According to rMS-RPBEl, monoclinic BaWAs₃ (C2/m) (remark: doubtful: it includes the strain energy of another functional's geometry) has a formation energy from the elements of -0.26 eV/atom.

According to MACE-MPA-0 (machine-learned potential), trigonal ordered PtSe₁.₆Te₀.₄ (P3m1) (remark: doubtful: it includes the strain energy of another functional's geometry) has a formation energy from the elements of -0.37 eV/atom.

At the PBEsol level, triclinic C₆H₃I₂NSe₃ (P1̄) (remark: doubtful: it includes the strain energy of another functional's geometry) shows a formation energy from the elements of 0.24 eV/atom.

At the WC level, rhombohedral CaZrN₂ (R3̄m) (remark: doubtful: it includes the strain energy of another functional's geometry) shows a formation energy from the elements of -1.69 eV/atom.

According to RPA@r2SCAN, trigonal CuSc₂AlO₅ (P3m1) has a formation energy from the elements of -2.80 eV/atom.

According to HSE06, La3Al15Si5O37 (Cc) has a formation energy from the elements of -3.02 eV/atom.

According to r2SCAN+rVV10, MoOBr4 (I4) has a formation energy from the elements of -1.14 eV/atom.

According to HSE06, monoclinic CuAgAsO₃ (Pc) has a formation energy from the elements of -0.70 eV/atom.

According to r2SCAN, rhombohedral In₂Al₅As₄P₃ (R3m) has a formation energy from the elements of -0.56 eV/atom.

According to PBEsol, tetragonal Mn₂FePtPd₂ (P4mm) (remark: not the ground state) has a formation energy from the elements of -0.10 eV/atom.

At the vdW-DF-cx level, monoclinic HfAu₄Ag (C2/m) (remark: doubtful: it includes the strain energy of another functional's geometry) shows a formation energy from the elements of -0.32 eV/atom.

According to HSE06, monoclinic NaLa₂TlSe₄ (P2/m) has a formation energy from the elements of -1.78 eV/atom.

According to LDA, triclinic Ti₂PdS₆ (P1̄) (remark: doubtful: it includes the strain energy of another functional's geometry) has a formation energy from the elements of -1.03 eV/atom.

According to PET-OMat-S (machine-learned potential), Sc2TiZnN (P4/mmm) has a formation energy from the elements of -0.95 eV/atom.

At the PBEsol level, monoclinic LuBiSi₂O₇ (C2) shows a formation energy from the elements of -2.67 eV/atom.

According to LDA, monoclinic IrSn₂ (C2/m) (remark: doubtful: it includes the strain energy of another functional's geometry) has a formation energy from the elements of -0.21 eV/atom.

At the TM level, Pd6PTe2 (I4mm) (remark: doubtful: it includes the strain energy of another functional's geometry) shows a formation energy from the elements of -0.25 eV/atom.

According to r2SCAN, rhombohedral cadmium nitride (R3̄c) has a formation energy from the elements of 0.43 eV/atom. As measured, Cd3N2 (Sc2O3 type, Ia-3) has a formation enthalpy of 38.6 kcal/mol, or 0.335 eV/atom (298 K).

According to PET-OMat-S (machine-learned potential), trigonal HfZrPtS₆ (P3m1) (remark: doubtful: it includes the strain energy of another functional's geometry) has a formation energy from the elements of -1.16 eV/atom.

According to PET-OMat-S (machine-learned potential), stannite Cu2CdGeSe4 (I-42m) has a formation energy from the elements of -0.34 eV/atom.

According to r2SCAN, tetragonal Ag₇Pt₂ (I4/mmm) has a formation energy from the elements of -0.01 eV/atom.

According to r2SCAN, hexagonal MnNbGaC (P6̄m2) has a formation energy from the elements of -0.36 eV/atom.

At the r2SCAN level, Rh3Ni7 (C2/m) (remark: doubtful: it includes the strain energy of another functional's geometry) shows a formation energy from the elements of 0.02 eV/atom.

According to r2SCAN, orthorhombic VFeAu₄ (Cmmm) (remark: doubtful) has a formation energy from the elements of -0.01 eV/atom.

According to HSE06+D3(BJ), trigonal Nb₂W₂S₇Te (P3m1) (remark: doubtful: it includes the strain energy of another functional's geometry) has a formation energy from the elements of -0.96 eV/atom.

At the HSE06 level, tetragonal K₂CdCl₂Br₂ (I4/mmm) (remark: doubtful: it includes the strain energy of another functional's geometry) shows a formation energy from the elements of -1.62 eV/atom.

According to SevenNet-0+D3(BJ) (machine-learned potential), monoclinic Ca₅N₂SeS (Cm) has a formation energy from the elements of -1.46 eV/atom.

At the optB88-vdW level, monoclinic InGa₃Al₄N₂P₆ (Cm) (remark: doubtful: it includes the strain energy of another functional's geometry) shows a formation energy from the elements of -0.41 eV/atom.

At the HSE06 level, orthorhombic Ta₂CuCo₃Ni₂ (Cmmm) shows a formation energy from the elements of 0.07 eV/atom.

At the HSE06+D3(BJ) level, monoclinic C₁₄H₁₀N₄S₄ (C2/m) (remark: doubtful: it includes the strain energy of another functional's geometry) shows a formation energy from the elements of 0.14 eV/atom.

At the rev-vdW-DF2 level, Hf2MoSnTe6S2 (P2/m) shows a formation energy from the elements of -0.57 eV/atom.

According to HSE06, tetragonal Ag₂HgGeS₄ (I4̄2m) has a formation energy from the elements of -0.30 eV/atom.